- HfCp(NMe2)3 adsorbed on bare amorphous InGaZnO4, coverage 0.86 per nm², intact: ωB97M-V//r²SCAN+rVV10 (remark: not checked against measurements; one small patch, and a learned potential made the glass) adsorption energy (negative if bound) -3.74 eV
- SiHF3 on the mixed nickel/silicon-terminated NiSi (111) surface: rev-vdW-DF2 (remark: this method missed its lab check) adsorption energy (negative if bound) -0.24 eV, formation energy (against HF(g), SiH4(g) and H2(g)) -4.15 eV
- AlMe2(OiPr) adsorbed on TiN(111), with a full layer of O in the places of the next N, and H on one O in three, adsorbed as the whole molecule, 1.08 per square nanometre: rev-vdW-DF2 (remark: not checked against measurements; an idealized termination; counts from the monomer, though the vapour can be largely dimers; at best metastable, as a reacted form is lower in r2SCAN+rVV10) adsorption energy (negative if bound) -0.62 eV
- HNMe2 adsorbed on Si(111), with one CH3 on each top Si atom, adsorbed as the whole molecule, 0.87 per square nanometre: HSE06-D3//r²SCAN+rVV10 (remark: not checked against measurements) adsorption energy (negative if bound) -0.28 eV
- In(acac)3 adsorbed on hydroxylated β-Ga2O3(010), with 5.8 terminal OH and 5.8 bridging OH per nm², adsorbed as the whole molecule, 0.49 per square nanometre: ωB97M-V//r²SCAN+rVV10 (remark: not checked against measurements; partly dissociated, with a bond stretched by over 18%) adsorption energy (negative if bound) -1.96 eV
- MeOH adsorbed on bare monoclinic HfO2(-111), adsorbed as the whole molecule, 0.76 per square nanometre: rev-vdW-DF2//r²SCAN+rVV10 adsorption energy (negative if bound) -1.36 eV
- atomic O adsorbed on a free monolayer of MoS2, with one top S in 16 missing, coverage of 0.72 nm⁻²: rev-vdW-DF2//r²SCAN+rVV10 (remark: not checked against measurements) adsorption energy (negative if bound) -7.29 eV, adsorption energy (against half a free O2 molecule) -4.21 eV
- butanal adsorbed on bare α-MoO3(010), adsorbed as the whole molecule, 0.77 per square nanometre: rev-vdW-DF2//r²SCAN+rVV10 adsorption energy (negative if bound) -0.38 eV
- phenol adsorbed on bare CoSi2(111), ending in a Si-Co-Si trilayer, adsorbed as the whole molecule, 0.91 per square nanometre: rev-vdW-DF2 (remark: not checked against measurements) adsorption energy (negative if bound) -0.59 eV
- Rh(acac)3 adsorbed on Rh(111) precovered with 5.7 CO per nm², 1.57 nm² cell, acac: acetylacetonate: optB88-vdW//rev-vdW-DF2 (remark: the same calculation in rev-vdW-DF2 missed its lab check on clean surfaces) adsorption energy (negative if bound) -2.70 eV, change in adsorption energy from the clean surface (positive if weaker) -0.18 eV
- HfCp(NMe2)3 adsorbed on bare rutile TiO2(110), adsorbed as the whole molecule, 0.87 per square nanometre: rev-vdW-DF2//r²SCAN+rVV10 (remark: not checked against measurements; depends on the slab's thickness; at best metastable, as a reacted form is lower in r2SCAN+rVV10) adsorption energy (negative if bound) -0.98 eV
- AlMe3 adsorbed on α-cristobalite SiO2(101) with 4.9 Cl per nm², coverage 0.61 per nm², intact: RPA@PBEsol//r²SCAN+rVV10 (remark: not checked against measurements; counts from the monomer, though the vapour can be largely dimers; at best metastable, as a reacted form is lower in r2SCAN+rVV10) adsorption energy (negative if bound) -0.27 eV